Computed values

Crystal, Space group, Case, Method, Remark, Result
tetragonal Lu₂NbVO₈, I4̄m2, -, hybrid DFT (HSE06), -, computed smallest direct gap 5.050 eV
cubic Fe₈Co₄SiGe₃, P4̄3m, -, DFT (r2SCAN), -, formation energy -0.15 eV per atom
tetragonal KNi₂Te₂, I4/mmm, -, DFT (PBEsol), -, bulk modulus 38 GPa
HfIn2F8, C2/m, -, DFT (PBEsol), doubtful, transverse speed of sound in a polycrystal 1.545 km/s; elastic Debye temperature 198.8 K
triclinic C₁₀H₁₂Br₂CuN₄O₂, P1̄, at p = 1 GPa, r2SCAN+D3(BJ)-ATM, -, largest spin moment on one atom 0.557 μB
monoclinic Ba₂HfSe₄, P2₁/m, +3.38% [100]/[010] shear strain, DFT (r2SCAN), -, mean electron effective mass 0.66 electron masses
monoclinic CoPtBr₆, C2/m, in the ferromagnetic phase, hybrid DFT (HSE06), -, computed band gap 2.12 eV
monoclinic Ag₃P₁₁, Cm, -, DFT (r2SCAN), -, mean electron effective mass 0.51 electron masses